When a substrate-free HfO2 film with a thickness of 8 cation layers, cut parallel to the (101) plane of the polar Pca21 crystal (polar c axis, coverage of 1 H2O per 36 Å² on each face) is calculated with LDA on r2SCAN+rVV10 geometries (remark: not checked against measurements), the energy of the uncleaved crystal above the bulk monoclinic phase (space group P21/c) is 48.6 meV per cation.

We ran r2SCAN on r2SCAN+rVV10 geometries on a freestanding (111)-oriented film of cubic ZrO2 (P-43m, 5 cation layers thick) (2 O removed per 45 Å² of each surface, with 2 F added in place of each) (remark: not checked against measurements) and found that its energy of the uncleaved crystal above the bulk monoclinic phase (space group P21/c) is 112.2 meV per cation.